Calculated properties

crystal	space group	theory	remark	result
rhombohedral FeCr3S8	R-3, rhombohedral	MACE-MPA-0 (machine-learned potential)	-	elastic stiffness constant C44 80.20 GPa; Hill-averaged Poisson ratio 0.185; vL (polycrystal) 6.543 km s⁻¹; aggregate shear-wave velocity VS 4.066 km s⁻¹; elastic Debye temperature θD 541.5 K
tetragonal Ba3In2O6	I4/mmm, tetragonal	MACE-MPA-0 (machine-learned potential)	-	elastic stiffness constant C44 35.42 GPa; Hill-averaged Poisson ratio 0.319; vL (polycrystal) 4.602 km s⁻¹; aggregate shear-wave velocity VS 2.370 km s⁻¹; elastic Debye temperature θD 301.0 K
InAlN2	P3m1	PET-OMat-S (machine-learned potential)	-	elastic stiffness constant C44 61.96 GPa
cubic Ti	Fm-3m, cubic	SCAN	-	elastic stiffness constant C44 77.03 GPa
BeZnSeTe	P3m1	WC	doubtful	elastic stiffness constant C44 24.17 GPa; Hill-averaged Poisson ratio 0.308; vL (polycrystal) 4.486 km s⁻¹; aggregate shear-wave velocity VS 2.363 km s⁻¹; elastic Debye temperature θD 277.8 K
rhombohedral Sc2RuBiO6	R3, rhombohedral	SevenNet-0 (machine-learned potential)	-	elastic stiffness constant C44 45.58 GPa; Hill-averaged Poisson ratio 0.368; vL (polycrystal) 5.292 km s⁻¹; aggregate shear-wave velocity VS 2.414 km s⁻¹; elastic Debye temperature θD 347.1 K
trigonal TiWN	P3m1, trigonal	SevenNet-0 (machine-learned potential)	-	elastic stiffness constant C44 96.68 GPa; Hill-averaged Poisson ratio 0.336; vL (polycrystal) 6.095 km s⁻¹; aggregate shear-wave velocity VS 3.031 km s⁻¹; elastic Debye temperature θD 442.9 K
trigonal CdHg5Te6	P31m, trigonal	Stillinger-Weber (force field)	-	elastic stiffness constant C44 13.80 GPa; Hill-averaged Poisson ratio 0.339; vL (polycrystal) 2.852 km s⁻¹; aggregate shear-wave velocity VS 1.407 km s⁻¹; elastic Debye temperature θD 145.6 K